Calculations on D019 Ti3Sn (P63/mmc) with r2SCAN meta-GGA yield a formation energy of -0.33 eV per atom.

With SevenNet-l3i5 (machine-learned potential), we obtain for Mn2Zr2CSn2 (I4/mmm) a formation energy of -0.39 eV per atom.

With optB86b-vdW, we obtain for PbSnMgSe3 (P21/m) (remark: doubtful: it includes the strain energy of another functional's geometry) a formation energy of -0.68 eV per atom.

With rVV10, we obtain for C5H4F2OS2 (C2/c) a formation energy of -0.48 eV per atom.

Calculations on MnZn2 (P4/mmm) with DFT-LDA (remark: not the ground state; doubtful: it includes the strain energy of another functional's geometry) yield a formation energy of 0.34 eV per atom.

Calculations on TiCoPtAl (I-4m2) with HSE06 hybrid DFT yield a formation energy of -0.79 eV per atom.

Calculations on Y6SiGe5 (C2) with SevenNet-l3i5 (machine-learned potential) yield a formation energy of -0.90 eV per atom.

With r2SCAN meta-GGA, we obtain for Ca2UAs2O10 (C2/m) a formation energy of -2.46 eV per atom.

Calculations on Ca8Ni3Pt (Pm) with DFT (PBEsol) yield a formation energy of -0.25 eV per atom.

Calculations on LaYCN2O2 (P3m1) with SevenNet-0 (machine-learned potential) yield a formation energy of -2.19 eV per atom.

With HSE06 hybrid DFT, we obtain for PbPtN (P42/mmc) a formation energy of 0.42 eV per atom.

Calculations on Tl3NbO4 (I-42m) with DFT-LDA (remark: doubtful: it includes the strain energy of another functional's geometry) yield a formation energy of -1.62 eV per atom.

With DFT (PBEsol), we obtain for SrMg2InGe (I4mm) a formation energy of -0.41 eV per atom.

With RPA@r²SCAN, we obtain for AuBSe2 (I-42d) (remark: doubtful: it includes the strain energy of another functional's geometry) a formation energy of 0.01 eV per atom.

Calculations on Ti3Ru4Ni2Al3 (P-3m1) with DFT (PBEsol) yield a formation energy of -0.73 eV per atom.

Calculations on Sr2SnMg2Se5 (I4mm) with DFT (PBEsol) yield a formation energy of -1.32 eV per atom.

Calculations on C6H8N2O4 (P21/c) with DFT-LDA (remark: doubtful: it includes the strain energy of another functional's geometry) yield a formation energy of -0.59 eV per atom.

Calculations on TiZr3Rh4 (Pmmm) with DFT (PBEsol) yield a formation energy of -0.73 eV per atom.

With HSE06 hybrid DFT, we obtain for WPt7 (Fm-3m) a formation energy of -0.08 eV per atom.

Calculations on Ta2MoAl8Ni (P3m1) with SOGGA (remark: doubtful: it includes the strain energy of another functional's geometry) yield a formation energy of -0.24 eV per atom.

With SOGGA, we obtain for Ca2Ni3CuSiGe (P3m1) a formation energy of -0.45 eV per atom.

With HSE06 hybrid DFT, we obtain for Cd3HgS2Te2 (Pm) a formation energy of -0.52 eV per atom.

Calculations on BaPdSn2 (Cmcm) with TM (remark: doubtful: it includes the strain energy of another functional's geometry) yield a formation energy of -0.76 eV per atom.

Calculations on TiSe2 (R-3m) with r²SCAN+D3(BJ) yield a formation energy of -1.30 eV per atom.

With WC, we obtain for Ag4NiIn3 (P2/m) (remark: doubtful: it includes the strain energy of another functional's geometry) a formation energy of 0.03 eV per atom.

Calculations on Ta5Ni (Cmmm) with r2SCAN meta-GGA yield a formation energy of 0.01 eV per atom.

Calculations on Ta8CP3 (P422) with DFT (PBEsol) yield a formation energy of -0.52 eV per atom.

Calculations on MnRh2Sb (I4/mmm) with RPA@PBEsol (remark: doubtful: it includes the strain energy of another functional's geometry) yield a formation energy of -0.47 eV per atom.

Calculations on RhIn2 (Fmmm) with DFT (PBEsol) (remark: doubtful: it relaxed to a cell whose proportions differ from the given one's by over 8%) yield a formation energy of -0.30 eV per atom.

Calculations on VRu2WN4 (P3m1) with RPA@r²SCAN yield a formation energy of 0.06 eV per atom.

With DFT (PBEsol), we obtain for Sc3Zn2Si4 (C2/m) a formation energy of -0.58 eV per atom.

Calculations on Ga4AlAsBi4 (Imm2) with DFT-LDA (remark: doubtful: it includes the strain energy of another functional's geometry) yield a formation energy of 0.02 eV per atom.